Calculated properties

* clean Si₀.₅Ge₀.₅(100) with the p(2×2) buckled-dimer reconstruction, recoil ejection of Ge from the surface, single recoil event of 8.459 eV, Ge knocked outward at 0° to the surface normal, starting 0.05 Å below the highest atom, 3 Ge-Si bonds to the substrate, 1.22 nm² supercell at 0 K: r²SCAN molecular dynamics surface-normal KE of Ge (t = 10.69 fs) 7.80 eV, surface-normal KE of Ge (t = 23.09 fs) 6.18 eV, surface-normal KE of Ge (t = 37.33 fs) 4.40 eV, surface-normal KE of Ge (t = 51.22 fs) 3.28 eV, surface-normal KE of Ge (t = 70.45 fs) 2.40 eV, surface-normal KE of Ge (t = 92.23 fs) 1.79 eV